First-principles data

r2SCAN meta-GGA gives layered perovskite BaLa2In2O7 a square root of the c-axis mean-square displacement (MSD) of O at 298 K of 0.101 Å and a r.m.s. amplitude of thermal vibration of O transverse to the c-axis at T = 298 K of 0.099 Å.

r2SCAN meta-GGA gives Hg2GeSiP4 [I-4] a square root of the c-axis mean-square displacement (MSD) of Hg at 298 K of 0.133 Å, a r.m.s. amplitude of thermal vibration of Hg transverse to the c-axis at T = 298 K of 0.125 Å, a square root of the c-axis mean-square displacement (MSD) of Ge at 298 K of 0.084 Å, a r.m.s. amplitude of thermal vibration of Ge transverse to the c-axis at T = 298 K of 0.085 Å, a square root of the c-axis mean-square displacement (MSD) of Si at 298 K of 0.083 Å and a r.m.s. amplitude of thermal vibration of Si transverse to the c-axis at T = 298 K of 0.084 Å.

r2SCAN meta-GGA predicts that In2TeO6 [Pnnm] has an rms displacement of In along the a axis at 298 K of 0.075 Å, a b-axis RMS displacement of In at 298 K of 0.062 Å, a square root of the c-axis mean-square displacement (MSD) of In at 298 K of 0.066 Å, an rms displacement of Te along the a axis at 298 K of 0.072 Å, a b-axis RMS displacement of Te at 298 K of 0.054 Å and a square root of the c-axis mean-square displacement (MSD) of Te at 298 K of 0.058 Å.

r²SCAN+rVV10 gives PdGeO4 [C2/m] an rms displacement of O along the a axis at 298 K of 0.089 Å, a b-axis RMS displacement of O at 298 K of 0.067 Å and a square root of the c-axis mean-square displacement (MSD) of O at 298 K of 0.067 Å.

r2SCAN meta-GGA gives Ca3CuIrO6 [C2/c] an rms displacement of Ca along the a axis at 298 K of 0.083 Å, a b-axis RMS displacement of Ca at 298 K of 0.084 Å, a square root of the c-axis mean-square displacement (MSD) of Ca at 298 K of 0.080 Å, an rms displacement of Cu along the a axis at 298 K of 0.075 Å, a b-axis RMS displacement of Cu at 298 K of 0.095 Å and a square root of the c-axis mean-square displacement (MSD) of Cu at 298 K of 0.072 Å.

r²SCAN+rVV10 gives GaI3 [P2_1/c] an rms displacement of Ga along the a axis at 298 K of 0.158 Å, a b-axis RMS displacement of Ga at 298 K of 0.175 Å, a square root of the c-axis mean-square displacement (MSD) of Ga at 298 K of 0.169 Å, an rms displacement of I along the a axis at 298 K of 0.184 Å, a b-axis RMS displacement of I at 298 K of 0.190 Å and a square root of the c-axis mean-square displacement (MSD) of I at 298 K of 0.184 Å.

r²SCAN+U gives Fe3(BO3)F3 [P6_3/m] a square root of the c-axis mean-square displacement (MSD) of Fe at 298 K of 0.081 Å, a r.m.s. amplitude of thermal vibration of Fe transverse to the c-axis at T = 298 K of 0.084 Å, a square root of the c-axis mean-square displacement (MSD) of B at 298 K of 0.081 Å, a r.m.s. amplitude of thermal vibration of B transverse to the c-axis at T = 298 K of 0.071 Å, a square root of the c-axis mean-square displacement (MSD) of O at 298 K of 0.100 Å and a r.m.s. amplitude of thermal vibration of O transverse to the c-axis at T = 298 K of 0.078 Å.

r²SCAN+U+rVV10 predicts that Ni(NO3)2·2H2O [P2_1/c] has an rms displacement of H along the a axis at 298 K of 0.203 Å, a b-axis RMS displacement of H at 298 K of 0.192 Å, a square root of the c-axis mean-square displacement (MSD) of H at 298 K of 0.222 Å, an rms displacement of O along the a axis at 298 K of 0.111 Å, a b-axis RMS displacement of O at 298 K of 0.137 Å and a square root of the c-axis mean-square displacement (MSD) of O at 298 K of 0.119 Å.

r2SCAN meta-GGA gives InAl7N8 [Cm] an rms displacement of In along the a axis at 298 K of 0.060 Å, a b-axis RMS displacement of In at 298 K of 0.059 Å, a square root of the c-axis mean-square displacement (MSD) of In at 298 K of 0.059 Å, an rms displacement of Al along the a axis at 298 K of 0.058 Å, a b-axis RMS displacement of Al at 298 K of 0.057 Å and a square root of the c-axis mean-square displacement (MSD) of Al at 298 K of 0.057 Å.

r²SCAN+rVV10 predicts that PdH2S4O14 [P21/c] has an rms displacement of S along the a axis at 298 K of 0.114 Å, a b-axis RMS displacement of S at 298 K of 0.108 Å, a square root of the c-axis mean-square displacement (MSD) of S at 298 K of 0.122 Å, an rms displacement of O along the a axis at 298 K of 0.139 Å, a b-axis RMS displacement of O at 298 K of 0.135 Å and a square root of the c-axis mean-square displacement (MSD) of O at 298 K of 0.154 Å.

r2SCAN meta-GGA gives CaO [P6_3/mmc] a square root of the c-axis mean-square displacement (MSD) of Ca at 298 K of 0.071 Å, a r.m.s. amplitude of thermal vibration of Ca transverse to the c-axis at T = 298 K of 0.084 Å, a square root of the c-axis mean-square displacement (MSD) of O at 298 K of 0.078 Å and a r.m.s. amplitude of thermal vibration of O transverse to the c-axis at T = 298 K of 0.092 Å.

r2SCAN meta-GGA gives Ba6PtTi5O18 [P3m1] a square root of the c-axis mean-square displacement (MSD) of Ba at 298 K of 0.083 Å, a r.m.s. amplitude of thermal vibration of Ba transverse to the c-axis at T = 298 K of 0.077 Å, a square root of the c-axis mean-square displacement (MSD) of Pt at 298 K of 0.050 Å, a r.m.s. amplitude of thermal vibration of Pt transverse to the c-axis at T = 298 K of 0.054 Å, a square root of the c-axis mean-square displacement (MSD) of Ti at 298 K of 0.062 Å and a r.m.s. amplitude of thermal vibration of Ti transverse to the c-axis at T = 298 K of 0.073 Å.

r²SCAN+rVV10 gives InOCl [Pmmn] an rms displacement of In along the a axis at 298 K of 0.075 Å, a b-axis RMS displacement of In at 298 K of 0.073 Å, a square root of the c-axis mean-square displacement (MSD) of In at 298 K of 0.110 Å, an rms displacement of O along the a axis at 298 K of 0.084 Å, a b-axis RMS displacement of O at 298 K of 0.073 Å and a square root of the c-axis mean-square displacement (MSD) of O at 298 K of 0.117 Å.

r2SCAN meta-GGA gives Sr3SbBO3 [P6_3/mmc] a square root of the c-axis mean-square displacement (MSD) of Sr at 298 K of 0.092 Å, a r.m.s. amplitude of thermal vibration of Sr transverse to the c-axis at T = 298 K of 0.090 Å, a square root of the c-axis mean-square displacement (MSD) of Sb at 298 K of 0.085 Å, a r.m.s. amplitude of thermal vibration of Sb transverse to the c-axis at T = 298 K of 0.095 Å, a square root of the c-axis mean-square displacement (MSD) of B at 298 K of 0.092 Å and a r.m.s. amplitude of thermal vibration of B transverse to the c-axis at T = 298 K of 0.072 Å.

r2SCAN meta-GGA predicts that Zr3Al2 [P4_2/mnm] has a square root of the c-axis mean-square displacement (MSD) of Zr at 298 K of 0.092 Å, a r.m.s. amplitude of thermal vibration of Zr transverse to the c-axis at T = 298 K of 0.077 Å, a square root of the c-axis mean-square displacement (MSD) of Al at 298 K of 0.089 Å and a r.m.s. amplitude of thermal vibration of Al transverse to the c-axis at T = 298 K of 0.078 Å.

r2SCAN meta-GGA predicts that Cu2GaBSe4 [I-4] has a square root of the c-axis mean-square displacement (MSD) of Cu at 298 K of 0.116 Å, a r.m.s. amplitude of thermal vibration of Cu transverse to the c-axis at T = 298 K of 0.116 Å, a square root of the c-axis mean-square displacement (MSD) of Ga at 298 K of 0.087 Å, a r.m.s. amplitude of thermal vibration of Ga transverse to the c-axis at T = 298 K of 0.092 Å, a square root of the c-axis mean-square displacement (MSD) of B at 298 K of 0.086 Å and a r.m.s. amplitude of thermal vibration of B transverse to the c-axis at T = 298 K of 0.088 Å.

r2SCAN meta-GGA predicts that MnSc2S4 [C2/m] has an rms displacement of S along the a axis at 298 K of 0.087 Å, a b-axis RMS displacement of S at 298 K of 0.084 Å and a square root of the c-axis mean-square displacement (MSD) of S at 298 K of 0.083 Å.

r2SCAN meta-GGA predicts that TiS [P6_3/mmc] has a square root of the c-axis mean-square displacement (MSD) of Ti at 298 K of 0.057 Å, a r.m.s. amplitude of thermal vibration of Ti transverse to the c-axis at T = 298 K of 0.077 Å, a square root of the c-axis mean-square displacement (MSD) of S at 298 K of 0.066 Å and a r.m.s. amplitude of thermal vibration of S transverse to the c-axis at T = 298 K of 0.063 Å.

r²SCAN+rVV10 predicts that Cu(IO3)2·2H2O [P2_1/c] has an rms displacement of I along the a axis at 298 K of 0.092 Å, a b-axis RMS displacement of I at 298 K of 0.097 Å, a square root of the c-axis mean-square displacement (MSD) of I at 298 K of 0.094 Å, an rms displacement of O along the a axis at 298 K of 0.118 Å, a b-axis RMS displacement of O at 298 K of 0.131 Å and a square root of the c-axis mean-square displacement (MSD) of O at 298 K of 0.120 Å.

r²SCAN+U predicts that LaMoO4 [C2/c] has an rms displacement of O along the a axis at 298 K of 0.091 Å, a b-axis RMS displacement of O at 298 K of 0.089 Å and a square root of the c-axis mean-square displacement (MSD) of O at 298 K of 0.089 Å.

r²SCAN+U predicts that Fe2BP3O12 [P6_3/m] has a square root of the c-axis mean-square displacement (MSD) of Fe at 298 K of 0.069 Å, a r.m.s. amplitude of thermal vibration of Fe transverse to the c-axis at T = 298 K of 0.079 Å, a square root of the c-axis mean-square displacement (MSD) of B at 298 K of 0.089 Å, a r.m.s. amplitude of thermal vibration of B transverse to the c-axis at T = 298 K of 0.068 Å, a square root of the c-axis mean-square displacement (MSD) of P at 298 K of 0.077 Å and a r.m.s. amplitude of thermal vibration of P transverse to the c-axis at T = 298 K of 0.063 Å.

r2SCAN meta-GGA predicts that ZrFeP [Pnma] has an rms displacement of Zr along the a axis at 298 K of 0.059 Å, a b-axis RMS displacement of Zr at 298 K of 0.059 Å, a square root of the c-axis mean-square displacement (MSD) of Zr at 298 K of 0.058 Å, an rms displacement of Fe along the a axis at 298 K of 0.067 Å, a b-axis RMS displacement of Fe at 298 K of 0.086 Å and a square root of the c-axis mean-square displacement (MSD) of Fe at 298 K of 0.066 Å.

r2SCAN meta-GGA gives Hf2ZrN4 [Cmcm] an rms displacement of Hf along the a axis at 298 K of 0.053 Å, a b-axis RMS displacement of Hf at 298 K of 0.054 Å, a square root of the c-axis mean-square displacement (MSD) of Hf at 298 K of 0.059 Å, an rms displacement of Zr along the a axis at 298 K of 0.059 Å, a b-axis RMS displacement of Zr at 298 K of 0.062 Å and a square root of the c-axis mean-square displacement (MSD) of Zr at 298 K of 0.073 Å.

r²SCAN+U gives NiPtHfO6 [P4_2nm] a square root of the c-axis mean-square displacement (MSD) of Ni at 298 K of 0.060 Å, a r.m.s. amplitude of thermal vibration of Ni transverse to the c-axis at T = 298 K of 0.066 Å, a square root of the c-axis mean-square displacement (MSD) of Pt at 298 K of 0.052 Å, a r.m.s. amplitude of thermal vibration of Pt transverse to the c-axis at T = 298 K of 0.056 Å, a square root of the c-axis mean-square displacement (MSD) of Hf at 298 K of 0.068 Å and a r.m.s. amplitude of thermal vibration of Hf transverse to the c-axis at T = 298 K of 0.072 Å.

r²SCAN+U predicts that VP2O7 [C2/c] has an rms displacement of O along the a axis at 298 K of 0.098 Å, a b-axis RMS displacement of O at 298 K of 0.109 Å and a square root of the c-axis mean-square displacement (MSD) of O at 298 K of 0.099 Å.

r2SCAN meta-GGA predicts that SrSbF5 [Pbcm] has an rms displacement of Sr along the a axis at 298 K of 0.097 Å, a b-axis RMS displacement of Sr at 298 K of 0.097 Å, a square root of the c-axis mean-square displacement (MSD) of Sr at 298 K of 0.109 Å, an rms displacement of Sb along the a axis at 298 K of 0.110 Å, a b-axis RMS displacement of Sb at 298 K of 0.112 Å and a square root of the c-axis mean-square displacement (MSD) of Sb at 298 K of 0.086 Å.

r²SCAN+rVV10 gives leiteite ZnAs2O4 an rms displacement of Zn along the a axis at 298 K of 0.117 Å, a b-axis RMS displacement of Zn at 298 K of 0.107 Å, a square root of the c-axis mean-square displacement (MSD) of Zn at 298 K of 0.112 Å, an rms displacement of As along the a axis at 298 K of 0.101 Å, a b-axis RMS displacement of As at 298 K of 0.102 Å and a square root of the c-axis mean-square displacement (MSD) of As at 298 K of 0.106 Å.

r2SCAN meta-GGA predicts that NaTmS2 [R-3m] has a square root of the c-axis mean-square displacement (MSD) of Na at 298 K of 0.118 Å, a r.m.s. amplitude of thermal vibration of Na transverse to the c-axis at T = 298 K of 0.131 Å, a square root of the c-axis mean-square displacement (MSD) of Tm at 298 K of 0.094 Å, a r.m.s. amplitude of thermal vibration of Tm transverse to the c-axis at T = 298 K of 0.077 Å, a square root of the c-axis mean-square displacement (MSD) of S at 298 K of 0.090 Å and a r.m.s. amplitude of thermal vibration of S transverse to the c-axis at T = 298 K of 0.085 Å.

r2SCAN meta-GGA predicts that Sr6(BP4O16)(PO4) [I-4c2] has a square root of the c-axis mean-square displacement (MSD) of O at 298 K of 0.111 Å and a r.m.s. amplitude of thermal vibration of O transverse to the c-axis at T = 298 K of 0.115 Å.

r2SCAN meta-GGA gives Sr2NbN3 [C2/c] an rms displacement of Sr along the a axis at 298 K of 0.104 Å, a b-axis RMS displacement of Sr at 298 K of 0.083 Å, a square root of the c-axis mean-square displacement (MSD) of Sr at 298 K of 0.087 Å, an rms displacement of Nb along the a axis at 298 K of 0.067 Å, a b-axis RMS displacement of Nb at 298 K of 0.068 Å and a square root of the c-axis mean-square displacement (MSD) of Nb at 298 K of 0.067 Å.

r²SCAN+rVV10 predicts that K2MoO2S2 [C2/c] has an rms displacement of O along the a axis at 298 K of 0.158 Å, a b-axis RMS displacement of O at 298 K of 0.149 Å, a square root of the c-axis mean-square displacement (MSD) of O at 298 K of 0.155 Å, an rms displacement of S along the a axis at 298 K of 0.173 Å, a b-axis RMS displacement of S at 298 K of 0.140 Å and a square root of the c-axis mean-square displacement (MSD) of S at 298 K of 0.146 Å.

r²SCAN+rVV10 predicts that C12H12Ag2CoN8 [P-42_1c] has a square root of the c-axis mean-square displacement (MSD) of N at 298 K of 0.145 Å, a r.m.s. amplitude of thermal vibration of N transverse to the c-axis at T = 298 K of 0.138 Å, a square root of the c-axis mean-square displacement (MSD) of H at 298 K of 0.223 Å and a r.m.s. amplitude of thermal vibration of H transverse to the c-axis at T = 298 K of 0.211 Å.